{"formula": "reaction Ru(cod)(CO)3* → Ru(cod)(CO)2* + CO* on Ru(0001) precovered with 7.5 CO per nm²", "case": "1.59 nm² cell, cod: 1,5-cyclooctadiene", "xc": "rev-vdW-DF2", "breaking Ru-O bond distance at the TS [angstrom]": 2.71, "imaginary frequency of the transition state (magnitude, rigid slab) [cm-1]": 70, "net Bader charge on the adsorbate in the activated complex [e]": -0.65, "change in forward activation energy on including zero-point energy [eV]": 0.01}